Na$_{3}$Cu$_{2}$SbO$_{6}$ in C2/m, monoclinic, bismuth incorporated on the copper sublattice ($\mathrm{Bi_{Cu}}$), sublattice concentration 1/6 by r²SCAN (remark: not the ground state) => lattice parameter a 5.802 Å, cell parameter along the b axis 9.161 Å, unit-cell parameter c 5.861 Å, doped-site bond distance d$_{avg}$, averaged over the 4 nearest neighbours 2.292 Å, relative variation of the volume per atom 5.259 %
KIO$_{3}$ in R3, rhombohedral by r²SCAN => lattice parameter a 12.59 Å, unit-cell parameter c 7.796 Å
NaBaGaF$_{6}$ in P312, trigonal by HSE06 => lattice parameter a 5.590 Å, unit-cell parameter c 5.391 Å
MgZnAl$_{4}$O$_{8}$ in R3m, rhombohedral by r²SCAN => lattice parameter a 5.702 Å, unit-cell parameter c 14.14 Å
BeCdZn$_{2}$S$_{4}$ in Cm, monoclinic by r²SCAN => lattice parameter a 25.23 Å, cell parameter along the b axis 3.789 Å, unit-cell parameter c 6.594 Å, angle between the a and c axes of the conventional cell 95.37 deg
Nb$_{2}$MoRu in P4/mmm, tetragonal by r²SCAN => lattice parameter a 4.512 Å, unit-cell parameter c 3.181 Å
stannite Cu$_{2}$ZnSnSe$_{4}$, bismuth incorporated on the selenium sublattice ($\mathrm{Bi_{Se}}$), sublattice concentration 1/16 by r²SCAN => lattice parameter a 5.707 Å, unit-cell parameter c 11.55 Å, doped-site bond distance d$_{avg}$, averaged over the 4 nearest neighbours 2.684 Å, relative variation of the volume per atom 1.752 %
Cr$_{2}$Rh$_{9}$Co in P4/mmm, tetragonal, manganese incorporated on the cobalt sublattice ($\mathrm{Mn_{Co}}$), sublattice concentration 1/4 by r²SCAN => lattice parameter a 3.775 Å, unit-cell parameter c 11.32 Å, doped-site bond distance d$_{avg}$, averaged over the 12 nearest neighbours 2.684 Å, relative variation of the volume per atom 0.405 %
Sr$_{2}$Au$_{3}$Al$_{6}$ in P31m, trigonal by r²SCAN => lattice parameter a 7.977 Å, unit-cell parameter c 4.260 Å
ordered Hg$_{0.125}$Zn$_{0.875}$Se in Pm, monoclinic by r²SCAN => lattice parameter a 7.021 Å, cell parameter along the b axis 4.043 Å, unit-cell parameter c 13.45 Å
In$_{6}$PAs$_{5}$ in R3, rhombohedral, oxygen incorporated on the arsenic sublattice ($\mathrm{O_{As}}$) (site 2 of 3), sublattice concentration 1/20 by r²SCAN => lattice parameter a 7.378 Å, unit-cell parameter c 20.99 Å, doped-site bond distance d$_{avg}$, averaged over the 4 nearest neighbours 2.314 Å, relative variation of the volume per atom -1.801 %
SnTiO$_{3}$ in Pm, monoclinic, bismuth incorporated on the tin sublattice ($\mathrm{Bi_{Sn}}$), sublattice concentration 1/6 by r²SCAN => lattice parameter a 3.811 Å, cell parameter along the b axis 3.817 Å, unit-cell parameter c 4.549 Å, doped-site bond distance d$_{avg}$, averaged over the 4 nearest neighbours 2.368 Å, relative variation of the volume per atom 0.122 %
ZrAu$_{2}$Al in Fm$\bar{3}$m, cubic by r²SCAN => lattice parameter a 6.610 Å
Sc3HfC2Sb2 in P3m1 by r²SCAN => lattice parameter a 3.418 Å, unit-cell parameter c 14.07 Å
Ga$_{2}$S$_{3}$ in I4$_{1}$md, tetragonal, cobalt incorporated on the gallium sublattice ($\mathrm{Co_{Ga}}$), sublattice concentration 1/16 by HSE06 => lattice parameter a 6.796 Å, unit-cell parameter c 10.74 Å, doped-site bond distance d$_{avg}$, averaged over the 4 nearest neighbours 2.272 Å, relative variation of the volume per atom 0.078 %
SrMgAgAuZn in C2, monoclinic by GGA-PBEsol => lattice parameter a 5.985 Å, cell parameter along the b axis 12.27 Å, unit-cell parameter c 4.085 Å, mass per unit volume 7.290 g/cm^3, mean nearest-neighbour (NN) spacing 2.750 Å, average bond length from Ag to its 5 closest atoms 2.811 Å